Calculated properties

Q: What does DFT-r2SCAN give for TaNi4Zn3 [P4/mmm]?
A: The mean imaginary dielectric constant ε₂ due to interband transitions at wavelengths of 800 to 2500 nm is 39.

Q: What does DFT-r2SCAN give for SnSiP₃ [No. 62]?
A: The mean imaginary dielectric constant ε₂ due to interband transitions at wavelengths of 800 to 2500 nm is 7.8.

Q: What does DFT-r2SCAN give for Sc2Pd5Ge [Pbam]?
A: The mean imaginary dielectric constant ε₂ due to interband transitions at wavelengths of 800 to 2500 nm is 28.

Task: estimate the DFT-r2SCAN result for Ag₈In₂Al [No. 12].
Answer: mean imaginary dielectric constant ε₂ due to interband transitions at wavelengths of 800 to 2500 nm 35

Task: estimate the DFT-r2SCAN result for LaRh₂As₂ [No. 139].
Answer: mean imaginary dielectric constant ε₂ due to interband transitions at wavelengths of 800 to 2500 nm 34

Task: estimate the DFT-r2SCAN result for BaCu₂Sn₂ [No. 139].
Answer: mean imaginary dielectric constant ε₂ due to interband transitions at wavelengths of 800 to 2500 nm 12

Q: What does DFT-r2SCAN give for Mg₂Pt₅Sn [No. 55]?
A: The mean imaginary dielectric constant ε₂ due to interband transitions at wavelengths of 800 to 2500 nm is 45.

Q: What does DFT-r2SCAN give for SrZnP [No. 62]?
A: The mean imaginary dielectric constant ε₂ due to interband transitions at wavelengths of 800 to 2500 nm is 8.5.